Simulation summary

Crystal  Space group  Functional  Lattice parameter a [Å]  Lattice constant c [Å]
ordered In₀.₈Al₀.₂As₀.₆Sb₀.₄  R3m, No. 160  r2SCAN meta-GGA  4.383  53.98